{"compound": "monoclinic Ba₂CuMoO₆", "space_group": "C2/m", "method": "r²SCAN shifted to the HSE06 gap", "refractive index at long wavelengths": 2.21, "electronic permittivity": 4.87, "refractive index at 589 nm": 2.29, "birefringence at long wavelengths": 0.113, "birefringence at 589 nm": 0.145, "Abbe number": 18}